DFT results

We ran LAK on ordered Sc0.25Ga0.25Al0.5N (space group Pmm2) (remark: doubtful: it includes the strain energy of another functional's geometry) and found that its E_f is -1.34 eV/atom.
We ran MACE-MPA-0+D3(BJ) (machine-learned potential) on AgAlS4Sn (space group I-4) and found that its E_f is -0.66 eV/atom.